r²SCAN predicts that CoGaSn (C2/m, monoclinic) has an elastic constant C44 of 73.9 GPa, an elastic constant C55 of 63.8 GPa, an elastic constant C66 of 70.6 GPa, an elastic constant C15 of -5.0 GPa, an elastic constant C25 of 7.3 GPa and an elastic constant C35 of 7.3 GPa. r²SCAN gives Dy3Rh3Ga8 (Immm, orthorhombic) an elastic constant C44 of 51.6 GPa, an elastic constant C55 of 76.9 GPa and an elastic constant C66 of 56.8 GPa. r²SCAN predicts that V3Fe5 (Cmmm, orthorhombic) has an elastic constant C11 of 256 GPa, an elastic constant C12 of 85.4 GPa, an elastic constant C13 of 86.5 GPa, an elastic constant C22 of 274 GPa, an elastic constant C23 of 65.2 GPa and an elastic constant C33 of 279 GPa. r2SCAN+rVV10 predicts that FeS6F2 (P-1, triclinic) has an elastic constant C44 of 23.5 GPa, an elastic constant C55 of 11.1 GPa, an elastic constant C66 of 6.0 GPa, an elastic constant C14 of 5.9 GPa, an elastic constant C15 of -0.5 GPa and an elastic constant C16 of -5.3 GPa. r²SCAN gives Pd3Be (Cmcm) an elastic constant C11 of 225 GPa, an elastic constant C12 of 168 GPa, an elastic constant C13 of 133 GPa, an elastic constant C22 of 214 GPa, an elastic constant C23 of 161 GPa and an elastic constant C33 of 223 GPa. r2SCAN+rVV10 predicts that Ba2AuSe (Pmmn) has an elastic constant C44 of 11.8 GPa, an elastic constant C55 of 24.9 GPa and an elastic constant C66 of 10.5 GPa. r2SCAN+rVV10 gives C2H6N4NaO4P (C2/c, monoclinic) an elastic constant C11 of 49.7 GPa, an elastic constant C12 of 40.4 GPa, an elastic constant C13 of 23.6 GPa, an elastic constant C22 of 58.7 GPa, an elastic constant C23 of 6.6 GPa and an elastic constant C33 of 36.4 GPa. r²SCAN gives TiMo11 (Cmmm, orthorhombic) an elastic constant C44 of 96.2 GPa, an elastic constant C55 of 93.6 GPa and an elastic constant C66 of 156 GPa. r²SCAN gives Y2Pt2S7 (Fd-3m) an elastic constant C11 of 172 GPa, an elastic constant C12 of 77.2 GPa and an elastic constant C44 of 53.1 GPa. r²SCAN gives La2Ag4InSn3 (P-4m2, tetragonal) an elastic constant C11 of 106 GPa, an elastic constant C12 of 45.5 GPa, an elastic constant C13 of 63.1 GPa, an elastic constant C33 of 102 GPa, an elastic constant C44 of 30.5 GPa and an elastic constant C66 of 33.2 GPa. r2SCAN+rVV10 gives BaInSb (Pnma, orthorhombic) an elastic constant C44 of 14.5 GPa, an elastic constant C55 of 18.0 GPa and an elastic constant C66 of 28.6 GPa. r2SCAN+rVV10 gives C2H6BaN8O4 (C2/c) an elastic constant C11 of 99.0 GPa, an elastic constant C12 of 21.1 GPa, an elastic constant C13 of 28.7 GPa, an elastic constant C22 of 44.1 GPa, an elastic constant C23 of 24.8 GPa and an elastic constant C33 of 75.0 GPa. r²SCAN predicts that Rh4IrPt3 (C2/m, monoclinic) has an elastic constant C44 of 165 GPa, an elastic constant C55 of 126 GPa, an elastic constant C66 of 167 GPa, an elastic constant C15 of -24.5 GPa, an elastic constant C25 of 1.4 GPa and an elastic constant C35 of 23.9 GPa. r2SCAN+rVV10 predicts that BiTaS4 (C2/m, monoclinic) has an elastic constant C44 of 49.2 GPa, an elastic constant C55 of 30.8 GPa, an elastic constant C66 of 18.1 GPa, an elastic constant C15 of -13.6 GPa, an elastic constant C25 of -4.6 GPa and an elastic constant C35 of -36.4 GPa. r²SCAN gives Ba2CrPaS6 (P21/c) an elastic constant C11 of 109 GPa, an elastic constant C12 of 60.0 GPa, an elastic constant C13 of 54.0 GPa, an elastic constant C22 of 111 GPa, an elastic constant C23 of 36.3 GPa and an elastic constant C33 of 128 GPa. r2SCAN+rVV10 gives C4H9NaO7 (P-1, triclinic) an elastic constant C44 of 4.2 GPa, an elastic constant C55 of 10.7 GPa, an elastic constant C66 of 3.2 GPa, an elastic constant C14 of 0.2 GPa, an elastic constant C15 of 2.1 GPa and an elastic constant C16 of 0.9 GPa. r²SCAN gives minrecordite CaZn(CO3)2 an elastic constant C11 of 204 GPa, an elastic constant C12 of 92.0 GPa, an elastic constant C13 of 70.9 GPa, an elastic constant C33 of 120 GPa, an elastic constant C44 of 39.8 GPa and an elastic constant C14 of 16.2 GPa. r2SCAN+rVV10 predicts that BaRhBi2 (Cmcm, orthorhombic) has an elastic constant C44 of 22.7 GPa, an elastic constant C55 of 24.0 GPa and an elastic constant C66 of 21.7 GPa. r2SCAN+rVV10 predicts that Bi4MnSe7 (C2/m, monoclinic) has an elastic constant C44 of 11.4 GPa, an elastic constant C55 of 21.9 GPa, an elastic constant C66 of 36.3 GPa, an elastic constant C15 of -0.8 GPa, an elastic constant C25 of 1.2 GPa and an elastic constant C35 of 2.1 GPa. r2SCAN+rVV10 predicts that C9H10NO9Sm (P-1, triclinic) has an elastic constant C44 of 17.1 GPa, an elastic constant C55 of 10.7 GPa, an elastic constant C66 of 16.5 GPa, an elastic constant C14 of -1.6 GPa, an elastic constant C15 of 4.0 GPa and an elastic constant C16 of -3.1 GPa. r²SCAN predicts that A15 iron has an elastic constant C11 of 348 GPa, an elastic constant C12 of 76.1 GPa and an elastic constant C44 of 45.6 GPa. r²SCAN predicts that Ba2Mg7F18 (P-1, triclinic) has an elastic constant C11 of 138 GPa, an elastic constant C12 of 54.9 GPa, an elastic constant C13 of 53.0 GPa, an elastic constant C22 of 138 GPa, an elastic constant C23 of 51.2 GPa and an elastic constant C33 of 118 GPa. r²SCAN predicts that ErCo4B (P6/mmm) has an elastic constant C11 of 264 GPa, an elastic constant C12 of 120 GPa, an elastic constant C13 of 115 GPa, an elastic constant C33 of 330 GPa and an elastic constant C44 of 76.4 GPa. r²SCAN gives SrRuIrSn2 (P4/nmm) an elastic constant C11 of 145 GPa, an elastic constant C12 of 79.6 GPa, an elastic constant C13 of 95.2 GPa, an elastic constant C33 of 142 GPa, an elastic constant C44 of 27.2 GPa and an elastic constant C66 of 36.5 GPa. r2SCAN+rVV10 gives SnGeO3 (P21/c) (remark: elastically unstable) an elastic constant C44 of 17.5 GPa, an elastic constant C55 of 15.6 GPa, an elastic constant C66 of -0.5 GPa, an elastic constant C15 of -3.7 GPa, an elastic constant C25 of 1.6 GPa and an elastic constant C35 of -30.3 GPa. r2SCAN+U gives MnIrAsO6 (P-31c, trigonal) an elastic constant C11 of 320 GPa, an elastic constant C12 of 140 GPa, an elastic constant C13 of 61.4 GPa, an elastic constant C33 of 138 GPa, an elastic constant C44 of 53.5 GPa and an elastic constant C15 of -5.7 GPa. r²SCAN predicts that LaMg3Ag2 (P6/mmm, hexagonal) has an elastic constant C11 of 77.3 GPa, an elastic constant C12 of 28.4 GPa, an elastic constant C13 of 48.7 GPa, an elastic constant C33 of 83.5 GPa and an elastic constant C44 of 29.1 GPa. r²SCAN predicts that Sr3Ga4O9 (P-1, triclinic) has an elastic constant C44 of 36.1 GPa, an elastic constant C55 of 32.2 GPa, an elastic constant C66 of 26.3 GPa, an elastic constant C14 of -5.3 GPa, an elastic constant C15 of -0.8 GPa and an elastic constant C16 of 11.2 GPa. r²SCAN predicts that Gd2Ni3Si5 (Ibam) has an elastic constant C11 of 241 GPa, an elastic constant C12 of 105 GPa, an elastic constant C13 of 91.6 GPa, an elastic constant C22 of 231 GPa, an elastic constant C23 of 89.0 GPa and an elastic constant C33 of 223 GPa. r²SCAN predicts that TiCuIn (Cmcm, orthorhombic) has an elastic constant C44 of 64.7 GPa, an elastic constant C55 of 53.3 GPa and an elastic constant C66 of 79.3 GPa. r²SCAN gives MnCo5 (P4/mmm, tetragonal) an elastic constant C11 of 272 GPa, an elastic constant C12 of 147 GPa, an elastic constant C13 of 143 GPa, an elastic constant C33 of 259 GPa, an elastic constant C44 of 149 GPa and an elastic constant C66 of 152 GPa. r²SCAN gives Hf2ZrNi4As4 (Pm, monoclinic) an elastic constant C44 of 79.3 GPa, an elastic constant C55 of 60.0 GPa, an elastic constant C66 of 77.2 GPa, an elastic constant C15 of -5.4 GPa, an elastic constant C25 of -3.5 GPa and an elastic constant C35 of -10.9 GPa.